Calculated properties

BiSb3Se4Te2 [#6], +1.6% equibiaxial strain in (001) by PBE+D3 => calculated Eg^dir 0.283 eV
Cd6Se5Te [#8], +2.25% equibiaxial strain in (010), other strain components zero by DFT (PBEsol) => strain energy Es 8.768 meV atom⁻¹, mean biaxial stress (tension positive) 2.272 GPa
siderite (FeCO3) [R-3c], on the lattice of MnCO3 by DFT-LDA => net magnetization 0.00 Bohr magnetons per atom
MnS [#194], [1-100]–[0001] shear strain: +2.25% by DFT (PBE) => avg. NN distance rNN 2.508 Å, shortest Mn–neighbor distance in the first coordination shell 2.505 Å, d_max from Mn to its first coordination shell 2.559 Å
MoVTa [#156] by WC+SOC => mean density of states in a window of roughly ±0.2 eV centred on EF 1.089 states/eV per atom, average Fermi velocity 3.711 10⁵ m/s
FeSi-type RuGe by DFT (PBE) => volumetric mass density 9.855 g/cm³, avg. NN distance rNN 2.468 Å, a-axis length 4.892 Å, ⟨d⟩ from the Ge site to its 13 NNs 2.821 Å [observed: a = 4.846 Å (FeSi type, x-ray diffraction)]
AlGa3As3Sb [#8] by MACE-MPA-0 (machine-learned potential) => bulk elastic modulus 59 GPa
rock-salt CdS [#225], relaxed from the rocksalt structure by DFT (PBE) => calculated band gap 0.21 eV [observed: CdS (phase not stated): band gap = 2.4 eV (bulk macrocrystals)]